Calculated properties

- ordered GaI0.5Br0.5 (space group C2/m): PET-OMat-S+D3(BJ) (machine-learned potential) energy of formation -0.63 eV/atom
- Li2MgGeSe3S (space group P1): B3LYP calculated band gap 3.41 eV